Simulation summary

2H-SiC (P6_3mc, hexagonal), started as wurtzite
functional: DFT-LDA
remark: doubtful: it includes the strain energy of another functional's geometry
energy relative to the P3m1 structure: 2.39 meV/atom

ordered ZnS0.5Se0.5 (P-4m2, tetragonal)
functional: WC
remark: doubtful: it includes the strain energy of another functional's geometry
energy relative to the P3m1 structure: -4.25 meV/atom

TiTa (Pm-3m)
functional: GGA-PBE
remark: doubtful: it includes the strain energy of another functional's geometry
energy relative to the P3m1 structure: -34.01 meV/atom

CuAu-I ordered InGaAs2 (P-4m2)
functional: SCAN
remark: doubtful: it includes the strain energy of another functional's geometry
energy relative to the P3m1 structure: -20.64 meV/atom

Cd2SeTe (R3m)
functional: DFT-LDA
remark: doubtful: it includes the strain energy of another functional's geometry
energy relative to the P3m1 structure: -2.87 meV/atom

SnSi2 (Fm-3m, cubic)
functional: GFN1-xTB (tight binding)
energy relative to the P3m1 structure: 655.0 meV/atom